DFT results

| compound | space group | case | method | remark | result | measured |
|---|---|---|---|---|---|---|
| SnW$_2$P | P4mm | - | HSE06 | - | K$_0$ 181 GPa | - |
| NiCuCo$_2$Zr$_8$ | P422 | - | EAM (force field) | - | atomic volume 18.1 Å³/atom | - |
| Ga6P2As3Sb | P-4m2 | +2% biaxial strain in the (001) plane | GFN1-xTB (tight binding) | - | lowest q = 0 optical phonon frequency ν$_{opt}$ (minus sign if imaginary) 34.46 cm-1 | - |
| SrSnF6 | P312 | - | LDA | - | calculated E$_g$ 5.47 eV | - |
| RaAs$_2$O$_6$ | P$\bar{3}$1m | - | PET-MAD-S 1.6 (machine-learned potential) | - | K$_0$ 106 GPa | - |
| CuIrScMg | F$\bar{4}$3m | - | PBEsol | - | K$_0$ 126 GPa | - |
| Hg$_2$GeTe$_4$ | I$\bar{4}$ | - | optB88-vdW | without LO-TO splitting | highest phonon wavenumber at q = 0 (without LO–TO splitting) 227 cm-1 | - |
| Sc2SbTe | R3m | - | r²SCAN | - | ρ$_{calc}$ 5.465 g/cc; average nearest-neighbor distance 2.911 Å; unit-cell parameter a 4.087 Å; lattice parameter c 21.38 Å; shortest distance between scandium and a neighbouring atom 2.861 Å | - |
| ZrSSe | P2$_1$/m | +1.5% (100) biaxial strain | HSE06+D3 | - | lowest q = 0 optical phonon frequency ν$_{opt}$ (minus sign if imaginary) 64.13 cm-1 | - |
| AlRb$_2$H$_5$ | P4/mmm | lattice parameters set to Cs$_2$AlH$_5$ values | r²SCAN | without LO-TO splitting | highest phonon wavenumber at q = 0 (without LO–TO splitting) 1459 cm-1 | - |
| beta-bismuth tetratitanate | - | - | r²SCAN | without LO-TO splitting | highest phonon wavenumber at q = 0 (without LO–TO splitting) 898 cm-1 | - |
| InNiTi | P6$_3$/mmc | - | PET-OMat-S (machine-learned potential) | - | atomic volume 15.9 Å³/atom | - |
| Rh$_2$MgCaGe$_2$ | P$\bar{3}$m1 | - | PBEsol | - | calculated E$_g$ 0.00 eV | - |
| SnZn$_2$SiP$_4$ | I$\bar{4}$ | - | r2SCAN+rVV10 | doubtful: it includes the strain energy of another functional's geometry | E$_f$ -0.32 eV per atom | - |
| gamma-tungstia | - | -3% uniaxial deformation along [100] | r²SCAN | - | calculated E$_g$ 2.43 eV | unstrained WO3 (P21/c): band gap = 2.7 eV (indirect) |
| Fe3CuNi2Ge2 | Fmmm | - | LDA | - | calculated E$_g$ 0.00 eV | - |
| AlGa$_2$ScN$_4$ | Cmmm | - | HSE06 | - | lowest q = 0 optical phonon frequency ν$_{opt}$ (minus sign if imaginary) 143.7 cm-1 | - |
| AuSrBaP | F$\bar{4}$3m | - | r²SCAN | - | lowest q = 0 optical phonon frequency ν$_{opt}$ (minus sign if imaginary) 68.63 cm-1; lattice thermal conductivity at 300 K, averaged over x, y and z 1.127 W/(m·K); average lattice thermal conductivity of the isotopically pure crystal at 300 K 1.128 W/(m·K) | - |
| TaAuF$_6$ | P4$_2$/mcm | - | evGW0@PBEsol | - | calculated E$_g$ 4.87 eV | - |
| AlInPAs | R3m | - | AM05 | - | calculated E$_g$ 1.17 eV | - |
| AgBaP | P$\bar{6}$m2 | -4.5% uniaxial deformation along [0001] | M06 | - | calculated minimum vertical band gap 2.135 eV | - |
| MgPt6Sn | P4/mmm | on the lattice of MgPt6Al | HSE03+SOC | - | density of states N(E) averaged over approximately E$_F$ ± 0.2 eV 0.528 states/eV per atom | - |
| SnInAgTi | Pmmm | - | PET-OMAD-S (machine-learned potential) | - | E$_f$ -0.16 eV per atom | - |
| In$_4$IrCuSr$_2$ | Amm2 | - | r2SCAN+rVV10 | - | E$_f$ -0.45 eV per atom | - |